{"formula": "wurtzite aluminium nitride", "sg": "P63mc, no. 186", "case": "Li incorporated on the Al sublattice paired with Mg incorporated on the Al sublattice, charge -1, spin 1, about Cs symmetry, nucleus: Al with 4 N at 1.87 to 1.91 Å, 5.0 Å from the atom with the most spin", "xc": "PBEsol on HSE06 geometries", "remark": "the isotropic part lacks core polarization", "isotropic ²⁷Al hyperfine coupling a [MHz]": -8.73, "axial ²⁷Al hyperfine coupling b (A∥ = a + 2b) [MHz]": 0.51}
{"formula": "alpha-Al2O3", "sg": "R-3c", "case": "Mg on Al's site next to Zn on Al's site, charge 0, spin 1, about C1 symmetry, nucleus: Al with 6 O at 1.83 to 2.01 Å, 1.84 Å from the atom with the most spin", "xc": "DD-PBE0 on HSE06 geometries", "remark": "the isotropic part lacks core polarization", "isotropic ²⁷Al hyperfine coupling a [MHz]": -13.3, "axial ²⁷Al hyperfine coupling b (A∥ = a + 2b) [MHz]": 0.70}